At the r2SCAN meta-GGA level, Pd2Pt2Sn (C2/m) shows an interband ε2 (3 eV) of 10 and an interband ε2 (5 eV) of 6.8.
According to r2SCAN meta-GGA, Mg5Au6 (Immm, no. 71) has a states at the Fermi level of 0.27 per eV per atom.
According to r2SCAN meta-GGA, In5Ga2 (P4/mbm) has a unscreened plasma energy of free electrons of 7.62 eV, a least unscreened plasma energy over polarisations of 7.48 eV, a lowest plasmon of 11.62 eV, a plasmonic quality −ε1/ε2 at 633 nm of 3.2, a sunlight absorbed by an opaque piece of 9 % and a daylight through a 10 nm film of 14 %.
At the r2SCAN meta-GGA level, V4Ru3Ir (Pmmm, no. 47) shows a resistivity times mean free path along worst axis of 8.39 ×10⁻¹⁶ Ω m² and a spin polarisation of current of 43 %.
According to r2SCAN meta-GGA, half-Heusler TiNiSn (F-43m, no. 216) has an energy above hull of 0.0 meV/atom, a cohesive energy of 4.78 eV/atom, a density of 7.27 g/cm³ and a formation energy with spin-orbit coupling of -0.581 eV/atom. Experiment gives it a density of 7.14 g/cm³ (AgAsMg type, powder, X-ray density).
According to r2SCAN meta-GGA, PbFCl-type LaSF has a mean Bader basin volume (La) of 18.8 Å³, a mean Bader basin volume (S) of 26.4 Å³ and a mean Bader basin volume (F) of 12.2 Å³.
At the r²SCAN+rVV10 level, C2H3K2O5P (P2_1/c, no. 14) shows an elastic constant (C11) of 65.3 GPa, an elastic constant (C12) of 16.2 GPa, an elastic constant (C13) of 16.4 GPa, an elastic constant (C22) of 44.9 GPa, an elastic constant (C23) of 15.8 GPa and an elastic constant (C33) of 40.7 GPa.
According to HSE06 hybrid DFT, HgCd5O6 (C2/m, no. 12) has a theoretical band gap of 0.27 eV.
According to r²SCAN + spin-orbit coupling, CoNi7Cu4 (P-3m1, no. 164) has a spin magnetisation of 0.55 T.
According to r2SCAN meta-GGA, Y4GeS3 (I4/mmm, no. 139) has an electrons per atom (filled shells, Y 4d) of 2.1, an electrons per atom (filled shells, Ge 4s) of 1.3, a band centre from the Fermi level (filled shells, Ge 4s) of -8.80 eV, an electrons per atom (filled shells, Ge 4p) of 3.2, a band centre from the Fermi level (filled shells, Ge 4p) of -2.26 eV and an electrons per atom (filled shells, S 3p) of 4.7.
According to r²SCAN+rVV10, P2Te (C2/m, no. 12) has a mean interband ε2 from 800 to 2500 nm of 12.
According to r2SCAN meta-GGA, YTaFe2 (P4/mmm) has an electrons per atom (filled shells, Y 4d) of 2.3, a band centre from the Fermi level (filled shells, Y 4d) of -1.76 eV, an electrons per atom (filled shells, Ta 5d) of 4.1, a band centre from the Fermi level (filled shells, Ta 5d) of -2.68 eV, an electrons per atom (filled shells, Fe 3d) of 6.7 and a band centre from the Fermi level (filled shells, Fe 3d) of -2.57 eV.